4H-SiC (space group P63mc), interstitial Ir, 4H polytype, charge -1, atom: C with 3 Si at 1.76 to 1.88 Å and 1 Ir at 2.08 Å, 2.1 Å from the defect by r²SCAN → Bader charge of C (ground state) -2.35 e, change in the Bader charge of C (from the perfect crystal) 0.38 e
BN (space group F-43m), Mg on B's site next to a vacancy of N, in its lowest form at each charge by DD-r²SCAN (remark: not checked against measurements) → relaxation volume (charge -1, Fermi level at the valence band top) 6.1 Å³, relaxation volume (charge -1, Fermi level at the conduction band bottom) 5.5 Å³, slope of the formation energy with tensile biaxial strain in the (001) plane (charge -1, Fermi level at the valence band top, minimum over orientations) -308 meV/%, slope of the formation energy with tensile biaxial strain in the (001) plane (charge -1, Fermi level at the valence band top, maximum over orientations) -121 meV/%, slope of the formation energy with tensile strain under uniaxial stress along [110] (charge -1, Fermi level at the valence band top, minimum over orientations) -214 meV/%, slope of the formation energy with tensile strain under uniaxial stress along [110] (charge -1, Fermi level at the valence band top, maximum over orientations) -36 meV/%
amorphous In-Zn mixed oxide with a molar In-to-Zn ratio of 2:1, O atom (bonded to 3 In and 1 Zn; 3.60 Å from the defect) at interstitial H (charge -1; as a hydroxyl; nearest metals Zn at 2.4 Å, Zn at 2.7 Å, Zn at 2.7 Å, In at 2.8 Å and In at 2.9 Å) by LAK on r²SCAN geometries (remark: such values missed their lab check; a learned potential made the glass; it may ionize in a larger cell; metals trap two of the electrons, and in HSE06 such forms are almost never as stable as charge +1; includes a lasting rearrangement of the glass; the sign means little, as η is near 1) → quadrupole coupling C_Q of ¹⁷O 2.04 MHz
hexagonal Ru (space group P63/mmc), cleavage through a sheet of W on Ru sites in the (0001) plane, 3.95 W per nm² or 1 per 4 primitive cells of the plane, neutral cell, cut between atomic planes 2.13 Å apart by r²SCAN (remark: not checked against measurements) → relaxed work of separation (both faces together) 5.86 J/m²
Ga–As bond cleavage in GaCl2(H2O)-AsH2 (a cluster model of GaAs) by HBr in aqueous solution, 3 further explicit waters, etchant at 1 mol/L, its parts already together, a path on which the metal first binds the new group by ωB97M-V/SMD//B3LYP-D4 (remark: this method missed its lab check; includes the metal's uptake of water; the metal may hold too few waters) → Gibbs energy of the first transition state relative to the separated reactants (Ga-Br forms, Ga-O breaks and H transfer, 25 °C) 38.5 kJ/mol, Gibbs energy of the first intermediate relative to the separated reactants (with the bond whole and a new group other than water on the metal, 25 °C) -6.2 kJ/mol, Gibbs energy of the second transition state relative to the separated reactants (H transfer, 25 °C) 38.7 kJ/mol
α-quartz SiO2 (space group P3221), Mg on Si's site next to interstitial Li, charge 0, spin 1/2, about C1 symmetry by DD-PBE0 on HSE06 geometries → net spin on all the Li atoms 0.00 electrons, net spin on all the Mg atoms 0.00 electrons, net spin on all the O atoms 1.01 electrons, net spin on all the Si atoms -0.01 electrons
β-Ga2O3, Ca_Ga–Ti_Ga, charge +1, spin 1/2, on the Ga site with 6 O at a mean 2.00 Å and the Ga site with 6 O at a mean 2.00 Å, about C1 symmetry, nucleus: Ti with 6 O at 1.81 to 2.11 Å, part of the defect, 5.12 Å from the atom with the most spin by PBEsol on HSE06 geometries → net spin on the atom (in its Voronoi cell) 0.000 electrons
HCOOH* → CHOH* + O* on Mo(110) already carrying 1.7 × 10¹⁴ (CH3)3CN/cm², 1.75 nm² cell by optB88-vdW//rev-vdW-DF2 (remark: the same calculation in rev-vdW-DF2 missed its lab check on clean surfaces' barriers; any barrier to entering the layer is left out) → energy of the transition state relative to the gas-phase reactant -1.39 eV
bixbyite In2O3, C_O–Sn_In, charge 0, spin 1/2, on the In site with 6 O at a mean 2.18 Å, about C1 symmetry, nucleus: O with 4 In at 2.16 to 2.21 Å, 2.91 Å from the atom with the most spin by HSE06 → principal ¹⁷O hyperfine value (smallest in size) -14.8 MHz, principal ¹⁷O hyperfine value (middle in size) -15.1 MHz, principal ¹⁷O hyperfine value (largest in size) -35.5 MHz, core-polarization part of the isotropic ¹⁷O hyperfine coupling 5.48 MHz
an SnS-type monolayer of Si2STe (Si and S above, Si and Te below), relaxed from a polar start by LDA (remark: not checked against measurements; another form is lower than the polar one) → calculated band gap 0.38 eV
oxygen vacancy (V_O) with adjacent lanthanum-for-hafnium substitution (2 La for 2 Hf) near the interface of amorphous InGaZnO4 with amorphous HfO2, 5.7 Å into the amorphous HfO2 from interface 1 by r²SCAN (remark: one site in one model; a metastable level in HSE06; the same calculation in HSE06 missed its lab check) → transition level above valence band of amorphous InGaZnO4 (+1/0) 0.68 eV
Aurivillius-phase SrBi2Ta2O9 (space group Cmc21), Ar_i by DD-RSH-CAM (remark: the carriers may be the host's own; a lower state may be missing; the guest may have taken a host atom's site; this method missed its lab check) → transition level above valence band (+2/0) 2.30 eV, transition level below conduction band (+2/0) 2.13 eV
alpha-Al2O3, Re_Al, net spin 3 μB at charge +1 and 2 μB at charge 0 by HSE06 (remark: such values missed their lab check) → relaxation energy (charge +1, from the geometry of charge 0) 1.09 eV, Huang Rhys factor (charge +1, from the geometry of charge 0) 12, effective phonon energy (charge +1, along the +1/0 configuration coordinate) 79 meV, relaxation energy (charge 0, from the geometry of charge +1) 1.06 eV, Huang Rhys factor (charge 0, from the geometry of charge +1) 12, effective phonon energy (charge 0, along the +1/0 configuration coordinate) 77 meV
LaF3(0001) surface, reaction La(OH)2* + F* + H2O(g) → La(OH)3* + HF(g) at a top La atom (originally bonded to 9 F), 1.33 nm² cell by r²SCAN+rVV10 (remark: not checked against measurements) → reaction energy of the ligand's uptake 0.74 eV
*Mo(NH)F4 + *H → *Mo(NH)F3 + *HF over Mo/N-terminated β-phase Mo2N(001) by harmonic transition-state theory on rev-vdW-DF2 (remark: this method missed its lab check on barriers; a lower minimum than the products' lies just after the saddle; only an estimate, as no saddle converged) → log10 of the backward rate constant in s⁻¹ (300 °C, per site at unit coverages) 4.9
La atom dissolved interstitially in amorphous Y2O3, charge +3, Fermi level at mid-gap, mean over cells' lowest sites by DD-PBE0 on r²SCAN geometries (remark: not checked against measurements; a learned potential made the glass; the glass settled further in some cells; this method may prefer other sites) → solution energy (against a free La atom) -9.94 eV
N vacancy close to the Si(001)/Si3N4 interface, 0.3 Å into the amorphous Si3N4 from interface 1 by HISS (remark: one site in one model; the carrier is trapped on other atoms nearby; the defect moves or rebonds away from this site; the same calculation in HSE06 missed its lab check) → transition level above valence band of Si (0/-1) 0.71 eV
sublimation 1/2 Ti2(iPr-amd)2Cl6(s) → TiC8Cl3H17N2(g), molecular crystal, space group P21/c, 2 formula units per primitive cell by rev-vdW-DF2 (remark: this method missed its lab check on differences between like compounds; probably too high, as the crystal has no thermal expansion or disorder) → sublimation entropy at 298 K and 1 bar 243 J/(mol K)
monoanion [Cr(C2H5O7P2)(OH)(H2O)3]⁻ in water solution, octahedral, quartet, ligand bound by 2 phosphoryl O, protonated at alcohol O and phosphoryl O; ligand, in any protonation state: 1-hydroxyethane-1,1-diphosphonate by B3LYP-D4/C-PCM with no outer waters → shortest bond length from Cr to the ligand's phosphoryl O 1.928 Å, longest bond length from Cr to the ligand's phosphoryl O 1.953 Å, bond length from Cr to hydroxide 1.929 Å, shortest bond length from Cr to water 2.064 Å, longest bond length from Cr to water 2.076 Å
gas-phase ion-pair formation e⁻ + Se(NMe2) → Se⁻ + NMe2⁺ (rearranged) + e⁻ by PBE0-D3(BJ)//ωB97X-D3(BJ) (remark: not checked against measurements) → thermochemical threshold energy at 0 K 6.41 eV
amorphous Ga-Zn oxide (Ga:Zn = 1:1), Zn atom (neighbours O at 1.90, 1.95 and 2.04 Å; nearest metal Ga at 2.68 Å; 2.38 Å from the defect) at an O vacancy (charge +1; the missing O was bonded to 2 Ga and 1 Zn; nearest metals Ga at 1.6 Å, Ga at 2.0 Å, Zn at 2.4 Å, Zn at 3.1 Å and Zn at 3.2 Å) by r²SCAN (remark: not checked against measurements; a learned potential made the glass; the isotropic part lacks core polarization; this form is never the stable one in HSE06) → isotropic ⁶⁷Zn hyperfine coupling 137 MHz, principal ⁶⁷Zn hyperfine value (smallest in size) 123 MHz, principal ⁶⁷Zn hyperfine value (middle in size) 127 MHz, principal ⁶⁷Zn hyperfine value (largest in size) 161 MHz
the transition state of the gas-phase protolysis Al(N(CH3)2)3 + CH3SH → Al(N(CH3)2)2(CH3S) + HN(CH3)2, singlet path by ωB97X-D3(BJ) → Al-N distance (breaking bond) 1.88 Å, Al-N Mayer bond order (breaking bond) 0.83, H-S distance (breaking bond) 1.49 Å, H-S Mayer bond order (breaking bond) 0.68, Al-S distance (forming bond) 2.47 Å, Al-S Mayer bond order (forming bond) 0.60
BaZrO3 (perovskite, 8 f.u. cell, 2 Sn in place of Zr), one quasi-random cell, stress-free, space group P4/mmm, pseudocubic axes a ≤ b ≤ c, single domain at 0 K and fixed strain by r²SCAN+rVV10 with PBEsol's Born charges and ε∞ (remark: this method missed its lab check; its symmetry isn't settled) → mean static permittivity 36.0, static permittivity along a 34.8, static permittivity along b 34.8, static permittivity along c 38.3
gaseous SrCl, name: strontium monochloride by binary-encounter-Bethe (BEB) theory on G0W0 levels//ωB97X-D3(BJ) (remark: this method missed its lab check) → peak total electron-impact ionization cross section 9.41 Å²
P21/c monoclinic HfO2 in which N occupies 1.56% and F occupies 1.56% of the anion sites, stress-free, Hf32O62NF cell by GGA-PBEsol (remark: not checked against measurements) → energy relative to the polar Pca21 phase -63.8 meV per formula unit
Zn2SnO4 (P4122) with Mo on 25% of the Sn sites (3.1×10²¹ cm⁻³), periodic array of neutral dopants, at the undoped r2SCAN lattice, no spin-orbit coupling by HSE06 on r²SCAN geometries (remark: not checked against measurements) → calculated mean energy of the majority-spin Mo d level in the gap (above the valence band edge) 1.79 eV, calculated bottom of the majority-spin Mo d level in the gap (above the valence band edge) 1.65 eV, calculated top of the majority-spin Mo d level in the gap (above the valence band edge) 1.92 eV, filling of the majority-spin Mo d level in the gap 100 %, share on Mo of the majority-spin Mo d level in the gap 71 %
cubic RuSi (space group Pm-3m), under a constant hydrostatic pressure of 8 GPa by RPBE → lattice constant a 2.918 Å; vs observed: RuSi (α, CsCl type, Pm-3m) at ambient pressure: a = 2.9 Å
thermal-mode ALD Co on Co(0001) (precursor: CoH(PF3)4, co-reactant: CH3OH), doses: 10 Pa for 2 s then 100 Pa for 10 s, with 5 s purges by a mean-field microkinetic model on optB88-vdW//rev-vdW-DF2 (worse than guessing on published processes) (remark: this model missed its lab check; saturation is unsure, as dense layers rebuild the surface; unlimited, CVD-like growth from an endless supply of gas, with solid C favoured; not yet steady) → net Co growth per cycle (100 °C) 1.4 atoms/nm²
gas-phase ligand-exchange intermediate (reactants WH2(O)Cl2 + BH3, products WH3(O)Cl + BH2Cl), singlet, with both the old and the new bonds by ωB97X-D3(BJ) → B-Cl distance (bond that the reaction forms) 1.87 Å, B-Cl Mayer bond order (bond that the reaction forms) 0.93
pristine (110) facet of Ta, ordered monolayer of the phosphonic acid C6H7O3P (R-PO(OH)2 → RPO3H* + ½ H2, R = phenyl), 4.35 molecules per nm², 2 per cell by BEEF-vdW on rev-vdW-DF2 geometries (remark: not checked against measurements; a ring has leant over, and binds through its carbons; a proton has passed between the heads, so the equation gives their average form) → reaction energy per molecule (from the uncoated surface and the gas, negative if favourable) -2.60 eV
reaction SiCl* → Cl* + Si* on Si-terminated tetragonal WSi2(112) precovered with 14.5 Si per nm², 1.24 nm² cell by harmonic transition-state theory on optB88-vdW//rev-vdW-DF2 (remark: the same calculation in rev-vdW-DF2 missed its lab check on clean surfaces' barriers; the surface itself rearranges; the search may have missed a lower arrangement of the layer) → log10 of the backward rate constant in s⁻¹ (300 °C, per site at unit coverages) 1.2
Ni atom dissolved interstitially in amorphous Nb2O5, charge 0, mean over cells' lowest sites by r²SCAN (remark: not checked against measurements; a learned potential made the glass; charge or spin leaves the guest in some cells; an electronic state is unsure) → solution energy (against bulk Ni) 1.03 eV, solution energy (against a free Ni atom) -3.57 eV